At the r2SCAN+rVV10 level, a free-standing (101) slab of polar orthorhombic (Pca21) ZrO2 with 8 cation layers (bare surfaces, in-plane lattice vectors optimized, as-cleaved areas, polar c-axis, faces assigned from the as-cleaved polarization) (remark: this method missed its lab check; the film left that phase as it relaxed, and what it became depends on the search) shows a percent change in the distance between cation planes 7 and 8 with respect to the bulk (counting from the positively polarized surface) of -14.7 %.
At the DFT (PBEsol) level, silver replacing copper at the pure edge (1/2)⟨110⟩ dislocation in Cu [Fm-3m] (slip vector 1/2⟨110⟩ on (111), line sense along ⟨112⟩, one defect per 8.7 Å of dislocation length) shows a nearest-neighbor distance of Ag in the bulk of 2.58 Å and a Löwdin charge of Ag in the bulk of 0.21 e.
At the harmonic transition-state theory on rev-vdW-DF2 level, the reaction NHNH* → NHN* + H* on Hf/N-terminated HfN(100) (remark: this method missed its lab check on barriers; the program warned about an electronic state) shows a log₁₀ of the forward rate constant k_f (s⁻¹) at 200 °C of 0.6, a log₁₀ of the forward rate constant k_f (s⁻¹) at 300 °C of 2.8, a log₁₀ of the forward rate constant k_f (s⁻¹) at 400 °C of 4.3, a base-10 logarithm of the per-site reverse rate constant in s⁻¹ at 300 °C and unit coverages of 4.5 and a log10 of the reaction probability per incident gas molecule at 300 °C of 0.0.
According to HSE06 ΔSCF on r2SCAN+rVV10 geometries, an Al atom (bonded to 2 C and Cl, and to O of the surface) of intact adsorbed AlMe2Cl on hydroxylated monoclinic HfO2(-111), with 2.3 terminal OH and 2.3 bridging OH per nm² (coverage 0.76 per nm²) (remark: its lab check passed, but had no case like this; its calibration, in a metal, may not carry over) has an Al 2p3/2 BE (vs. E_vac of the adsorbate-free surface, one-point calibration to experiment) of 78.10 eV.
At the HISS level, Ag_Ga in monoclinic Ga2O3 (Ga sublattice position coordinated by 6 O atoms, mean separation 2.00 Å, total spin magnetization 2 μB (charge state 0), 1 μB (charge state -1)) (remark: such values missed their lab check) shows a vertical emission energy for radiative capture of an electron by the defect in charge state 0 of 1.59 eV and a vertical optical transition energy for electron ionization at q = -1 of 3.81 eV.
At the TASK on r2SCAN+rVV10 geometries level, Ta-doped 2H-WS2 (P63/mmc) with 3.12% of W sites substituted (5.7×10²⁰ cm⁻³) (bulk layered compound, periodic impurities in the neutral charge state, lattice vectors from r2SCAN+rVV10 before doping, SOC off) (remark: the same calculation in HSE06 missed its lab check) shows a theoretical shift in band-gap energy when the undoped host is given as many holes, balanced by a uniform negative background charge of 0.004 eV, a m*_h,opt of the undoped host at matched carrier density with jellium compensation of 0.740 m₀ and a bare plasma energy of the undoped host with the same number of holes in jellium of 1.03 eV.
According to ωB97X-D3(BJ), gaseous AsHBr2⁻ (doublet, anion of: dibromoarsine) has a zero point energy (ZPE) of 0.220 eV.
According to DFT (PBEsol), Sn2Y [Cmcm] (r²SCAN geometry, c < a < b setting) has a mean Fermi velocity v_F of 7.87 ×10⁵ m/s.
At the r2SCAN-D4/SMD//B3LYP-D4 level, phosphorus–oxygen bond rupture in a cluster model of P2O5–SiO2 glass, PO(OH)2-OSi(OH)3, through acid hydrolysis with the H3O⁺ ion in aqueous media (associative pathway, 3 additional explicit waters, etchant concentration 1 mol/L) (remark: this method missed its lab check; probably too high, as the hydronium must stay beside the bond) shows a ΔG_RC relative to isolated reactants (T = 25 °C) of 3.8 kJ/mol, a relative Gibbs energy of the intermediate adduct (25 °C, separated reactants taken as zero) of 104.1 kJ/mol, a Gibbs energy change from the separated reactants to transition state 2 (P–O bond scission accompanied by 2 hydrogen transfers) at 25 °C of 111.5 kJ/mol and a Gibbs free energy of the product complex relative to the separated reactants at 25 °C of 8.0 kJ/mol.
At the r2SCAN+rVV10 level, the reaction Ru(EtCp)2 → C14H17Ru* + H* (by C-H scission; Ru(EtCp)2 = bis(ethylcyclopentadienyl)ruthenium) at a full inhibitor layer of iodoethane (bound by EtI → C2H4* + I* + ½ H2; 2.5 per nm²), less one molecule per cell, on Ru(0001) (clean surface) (surface cell area 1.57 nm²) shows a reacting C···H separation at the transition state of 1.52 Å, a reacting H···Ru separation at the transition state of 3.14 Å and a reacting C···Ru separation at the transition state of 2.70 Å.
According to optB88-vdW//rev-vdW-DF2, the reaction Rh(acac)(cod)* → Rh(cyclo[CH2CH2CHCHCH2CHCHCH])(acac)* + H* on Rh(111) precovered with 10.2 Si per nm² (1.57 nm² cell, acac: acetylacetonate, cod: 1,5-cyclooctadiene) (remark: the same calculation in rev-vdW-DF2 missed its lab check on clean surfaces' barriers; the barrier may be far too high, as the path may not begin at the reactant's lowest pose; the surface itself rearranges; only an estimate, as no saddle converged) has a transition-state energy referenced to the vapour-phase reactant of -2.44 eV.
At the CCSD(T)//PBE0-D3(BJ) level, the gas-phase reaction HfCp(NMe2)3 → HfCpH(NMe2)2 + MeN=CH2 (remark: not checked against measurements) shows a 298 K reaction enthalpy of 181.6 kJ/mol.
According to ωB97M-V//r2SCAN+rVV10, PH3 adsorbed on amorphous Si2N2O surface terminated with 1.7 NH2, 3.4 OH and 3.4 NH groups per nm² (surface cell area 1.18 nm²) (remark: not checked against measurements; one patch of a glass that a learned potential made; the slab has a lower form) has a ΔE_ads for the molecularly adsorbed state (negative = stable) of -0.37 eV.
At the scalar-relativistic PBE0 level, a free pair of neutral beryllium and strontium atoms (lowest-energy electronic solution found, vs. two non-interacting atoms) (remark: not checked against measurements) shows an interaction energy at a separation of 1.4 Å of 10.25 eV, an interaction energy at a separation of 1.5 Å of 7.736 eV, an interaction energy at a separation of 1.6 Å of 5.993 eV, an interaction energy at a separation of 1.8 Å of 3.733 eV, an interaction energy at a separation of 2 Å of 2.371 eV and an interaction energy at a separation of 2.2 Å of 1.560 eV.
According to HSE06 hybrid DFT, an O vacancy with added NH near the interface of Si4O5N2 on Si(001) (within non-crystalline Si4O5N2, 0.3 Å from interface no. 1) (remark: one site in one model; shallow levels aren't counted) has a charge state stable for all Fermi levels in the Si band gap of 0.00 e.
According to PBE0-D3(BJ)//ωB97X-D3(BJ), the gas-phase dissociative ionization e⁻ + MoMeCl5 → MoCl5 + CH3⁺ + 2 e⁻ (remark: not checked against measurements) has a thermochemical reaction threshold ΔE(0 K) of 10.39 eV.